DFT results

Q: What does ωB97X-D3(BJ) give for gaseous BF(OH2)⁻ (doublet, in loosely held pieces, anion of: aquafluoroboron)?
A: The B-F distance is 1.391 Å and the B-O distance is 1.261 Å.

Task: estimate the B3LYP-D4/C-PCM result for the first transition state in the aqueous cleavage of the B-F bond of [B(OH)F2-F]⁻ by water (helped by HF) (3 further explicit waters, etchant at 1 mol/L, dissociative path; at this point: B-F breaks and H transfer).
Answer: B-F distance (bond to the leaving group) 2.268 Å and magnitude of the imaginary frequency 81 cm-1